DFT results

formula; space group; case; theory; remark; result
SnGe5; Imm2, orthorhombic; biaxial ε∥ = +3%, (010) plane; DFT-LDA; -; atomic volume 25 A^3/atom
Al4SeS3H4; P1; -; rVV10; doubtful: the cell may not be fully relaxed; highest phonon frequency at q = 0 for the cell used in the calculation 4277 cm^-1
Ca4LaB3O10; Cm, monoclinic; 2.5 GPa; GW (G0W0 from HSE06); -; computed Eg 7.0 eV
Au3SeF2; Immm; -; HSE06 hybrid DFT; -; density of states within about 0.2 eV of the Fermi energy 0.156 states/eV per atom